Computed values

Task: estimate the DFT (LDA) result for WMoCo₆ in P-6m2 (-1% isotropic strain within the (0001) plane).
Answer: electronic density of states near the Fermi level (within about 0.2 eV) 0.997 states/eV per atom, spin polarisation of the electronic states near the Fermi level 0.70 % and highest spin moment of any atom 0.156 Bohr magnetons

Task: estimate the DFT-PBE result for Sc₃NiC₄ in Immm.
Answer: electronic density of states near the Fermi level (within about 0.2 eV) 0.288 states/eV per atom

Q: What does DFT (LDA) give for Ti5CN4 in C2/m (+1.5% shear strain between [001] and [010])?
A: The electronic density of states near the Fermi level (within about 0.2 eV) is 0.334 states/eV per atom, the strain energy per atom is 1.563 meV/atom and the shear stress component is 3.645 GPa.

Task: estimate the DFT-PBEsol result for La4TiCAs4 in P-6m2 (remark: doubtful).
Answer: electronic density of states near the Fermi level (within about 0.2 eV) 0.334 states/eV per atom

Q: What does DFT-PBE give for Si₃CGe₂ in P3m1?
A: The electronic density of states near the Fermi level (within about 0.2 eV) is 0.126 states/eV per atom.

Task: estimate the DFT-r2SCAN result for Sn₂SeTe₃ in P3m1.
Answer: electronic density of states near the Fermi level (within about 0.2 eV) 0.493 states/eV per atom

Task: estimate the DFT (LDA) result for ScBN₂ in P-6m2.
Answer: electronic density of states near the Fermi level (within about 0.2 eV) 0.425 states/eV per atom and average vF 1.832 10⁵ m/s

Task: estimate the rSCAN result for AlB₂ in P6/mmm (+0.75% isotropic strain within the (10-10) plane).
Answer: electronic density of states near the Fermi level (within about 0.2 eV) 0.118 states/eV per atom, strain energy per atom 1.342 meV/atom and half-trace of the in-plane stress tensor (compression negative) 3.591 GPa

Q: What does DFT-PBE give for Pd₄GeSi₃ in Pm (uniaxial strain ∥ [100]: +2%, transverse dimensions constant)?
A: The electronic density of states near the Fermi level (within about 0.2 eV) is 0.268 states/eV per atom, the strain energy per atom is 3.529 meV/atom and the σ (uniaxial, tension positive) is 3.708 GPa.

Q: What does DFT-PBEsol give for CeRu2Si2 in I4/mmm (-2% uniaxial strain along [100])?
A: The electronic density of states near the Fermi level (within about 0.2 eV) is 1.131 states/eV per atom, the spin polarisation of the electronic states near the Fermi level is 12.63 %, the highest spin moment of any atom is 0.130 Bohr magnetons, the strain energy per atom is 3.190 meV/atom and the σ (uniaxial, tension positive) is -2.917 GPa.

Q: What does DFT-r2SCAN give for SnSi2 in I4/mmm?
A: The electronic density of states near the Fermi level (within about 0.2 eV) is 0.453 states/eV per atom.

Task: estimate the RPBE+SOC result for WTi₃Si₃Ge in Pm (+2.4% isotropic strain within the (001) plane).
Answer: electronic density of states near the Fermi level (within about 0.2 eV) 0.646 states/eV per atom

Task: estimate the DFT-r2SCAN result for CoPt3Ge2Si2 in P4mm.
Answer: electronic density of states near the Fermi level (within about 0.2 eV) 0.194 states/eV per atom

Q: What does DFT-PBE give for a sheet of TaPtS4 (+3% biaxial strain in its plane)?
A: The electronic density of states near the Fermi level (within about 0.2 eV) is 0.543 states/eV per atom and the average in-plane stress σ2D (+ tensile, − compressive) is 2.316 N/m.

Q: What does DFT-PBE give for Ni₃Pt in Fm-3m?
A: The electronic density of states near the Fermi level (within about 0.2 eV) is 1.662 states/eV per atom, the average vF is 2.310 10⁵ m/s, the spin polarisation of the electronic states near the Fermi level is -49.79 % and the highest spin moment of any atom is 0.634 Bohr magnetons.

Task: estimate the AM05 result for TiMo in Cmmm ((001) plane strained biaxially by +1%, remaining dimensions unchanged).
Answer: electronic density of states near the Fermi level (within about 0.2 eV) 1.190 states/eV per atom, average vF 4.459 10⁵ m/s, strain energy per atom 4.162 meV/atom and half-trace of the in-plane stress tensor (compression negative) 4.181 GPa